{"formula": "HfZrO4 (HZO)", "sg": "Pc, No. 7", "case": "C–Ti defect pair (C_O–Ti_Hf), polar orthorhombic phase, Hf and Zr in alternate (001) planes, charge +2, at a 3-fold site of O, C1 symmetry", "xc": "PBEsol at r2SCAN's lattice", "⟨d(C–O)⟩ over 2 O neighbors of the defect C [Å]": 1.459}
{"formula": "baddeleyite (zirconium dioxide)", "case": "C–Ga defect pair (C_O–Ga_Zr), charge +2, at a 3-fold site of O, C1 symmetry", "xc": "r²SCAN", "⟨d(C–O)⟩ over 2 O neighbors of the defect C [Å]": 1.338, "net μ_spin [Bohr magnetons]": 1}
{"formula": "HfO2", "sg": "Pca21", "case": "C on O's site next to Y on Hf's site, charge +1, at a 3-fold site of O, C1 symmetry", "xc": "r²SCAN", "⟨d(C–O)⟩ over 2 O neighbors of the defect C [Å]": 1.517, "net μ_spin [Bohr magnetons]": 0}